| Compound | Space group | Case | Functional | Remark | Result |
|---|---|---|---|---|---|
| Sc6Ga2N | Fm-3m | Hg-on-Ga substitution, substituted fraction x = 1/8 | PBEsol | - | density of states within about 0.4 eV of the Fermi level 0.806 states/eV per atom |
| Ba3RuFe2O9 | P-3m1 | neutral Fe vacancy, cell size N_atoms = 30 | HSE06 | - | density of states within about 0.4 eV of the Fermi level 0.230 states/eV per atom; spin polarisation near the Fermi level 65.10 %; net spin moment of the cell 16 μB; largest spin moment on one atom 3.948 μB |
| Yb7Au3 | P63mc | - | PBEsol | doubtful: two programs disagree under PBEsol | density of states within about 0.4 eV of the Fermi level 6.551 states/eV per atom |
| Ta2Nb2MoP5 | P-6m2 | Bi-on-Ta substitution, substituted fraction x = 1/6 | HSE06 | - | density of states within about 0.4 eV of the Fermi level 0.271 states/eV per atom |
| CaScPt2Ga2 | P-3m1 | Hf-on-Sc substitution, substituted fraction x = 1/6 | r²SCAN+SOC | - | density of states within about 0.4 eV of the Fermi level 0.515 states/eV per atom |
| CaPdIn | P31m | neutral Pd vacancy (next to 3 Ca and 6 In), cell size N_atoms = 27 | HSE06 | - | density of states within about 0.4 eV of the Fermi level 0.399 states/eV per atom |
| 2H-silver | - | - | HSE03 | - | density of states within about 0.4 eV of the Fermi level 0.261 states/eV per atom |
| Cu3SeSCl2 | C2 | - | r²SCAN | - | density of states within about 0.4 eV of the Fermi level 0.830 states/eV per atom; energy of mixing from Cu3Se2Cl2 and Cu3S2Cl2 in the I213 structure -0.539 meV/atom |
| W3Mo3RuIr | R3 | neutral Ru-on-Ir antisite, 32-atom cell | r²SCAN | - | density of states within about 0.4 eV of the Fermi level 0.955 states/eV per atom |
| BaCu2GaSe4 | I-42m | neutral Ga on the Cu site, cell size N_atoms = 32 | r²SCAN | - | density of states within about 0.4 eV of the Fermi level 0.253 states/eV per atom |
| LuPdSn | P31m | Hf-on-Lu substitution, substituted fraction x = 1/9 | LDA | - | density of states within about 0.4 eV of the Fermi level 0.375 states/eV per atom |
| NbIr7 | Fm-3m | neutral C at an interstitial site, cell size N_atoms = 32 | PBEsol | - | density of states within about 0.4 eV of the Fermi level 0.718 states/eV per atom |
| Sc3Ag4Ge2 | P31m | - | HSE06 | - | density of states within about 0.4 eV of the Fermi level 0.353 states/eV per atom |
| LaY2ScP4 | P2/m | - | HSE06 | - | density of states within about 0.4 eV of the Fermi level 0.060 states/eV per atom |
| HfTi5Nb2N8 | I4/mmm | Fe substituting for Ti (site 1 of 2), 10% Fe | PBEsol | - | density of states within about 0.4 eV of the Fermi level 0.453 states/eV per atom; spin polarisation near the Fermi level -3.99 %; net spin moment of the cell 3.303 μB; largest spin moment on one atom 2.959 μB |
| Zr4InN3 | P63/mmc | neutral N vacancy (site 1 of 2), 48-atom cell | PBEsol | - | density of states within about 0.4 eV of the Fermi level 0.328 states/eV per atom |
| Zr3CuAl3Ge2 | P-62m | Si-on-Ge substitution, substituted fraction x = 1/6 | LDA | - | density of states within about 0.4 eV of the Fermi level 0.379 states/eV per atom |
| Mg3Y2Cu | P63/mmc | - | vdW-DF | - | density of states within about 0.4 eV of the Fermi level 1.053 states/eV per atom |
| TiV3C2P2 | P3m1 | S-on-P substitution (next to 3 Ti and 3 V), substituted fraction x = 1/8 | PBEsol | - | density of states within about 0.4 eV of the Fermi level 0.413 states/eV per atom |
| RuNi3Si4 | R3 | neutral Ni on the Si site (next to 5 Ni, 2 Ru and 6 Si), cell size N_atoms = 32 | vdW-DF2 | - | density of states within about 0.4 eV of the Fermi level 0.323 states/eV per atom |
| V6RhSi | Pm-3 | As-on-Si substitution, substituted fraction x = 1/4 | r²SCAN+SOC | - | density of states within about 0.4 eV of the Fermi level 1.071 states/eV per atom |
| gupeiite (triiron silicide) | - | In-on-Si substitution, In doping level: 12.5% | r²SCAN | - | density of states within about 0.4 eV of the Fermi level 0.762 states/eV per atom; spin polarisation near the Fermi level -46.38 %; net spin moment of the cell 54.09 μB; largest spin moment on one atom 2.687 μB |
| Zr2IrPtSi2 | Pmn21 | - | HSEsol | - | density of states within about 0.4 eV of the Fermi level 0.362 states/eV per atom |
| La2NiCuGe2 | P-6m2 | Zr-on-La substitution, substituted fraction x = 1/8 | r²SCAN+SOC | - | density of states within about 0.4 eV of the Fermi level 0.613 states/eV per atom |